[rev-vdW-DF2//r²SCAN+rVV10] clean Ru(0001) surface, reaction HfCp(NMe2)3 → C11H22HfN3* + H* (by C-H scission; HfCp(NMe2)3 = (cyclopentadienyl)tris(dimethylamido)hafnium) at a full inhibitor layer of ethanol (bound by EtOH → C2H5O* + ½ H2; 5.7 per nm²), 1.57 nm² supercell (remark: not checked against measurements; a product has no bond to the surface, and might desorb; the inhibitors move aside, over an unknown barrier): reaction energy (from the separated reactants to the adsorbed products) = 1.06 eV
[RPBE//rev-vdW-DF2] the reaction CH3CH(CH3)OH* → CH3CH(CH3)O* + H* on Mo(110) (remark: not checked against measurements): reaction energy (each species adsorbed separately) = -1.34 eV
[HSE06-D3(BJ)//r²SCAN+rVV10] amorphous SiO2 surface with an OH density of 4.1 nm⁻², reaction [C2H3O2]* + CoCp2 → C5H5* + [C2H3O2]Co(C5H5) (CoCp2 = bis(cyclopentadienyl)cobalt) at a full inhibitor layer of acetic acid (bound by AcOH + OH* → C2H3O2* + H2O; 3.4 per nm²), 1.45 nm² supercell (remark: not checked against measurements; one patch of a glass that a learned potential made; the slab has a lower form): reaction energy (from the separated reactants to the adsorbed products) = 0.96 eV, reaction energy (from the separated reactants to the separated products) = 1.13 eV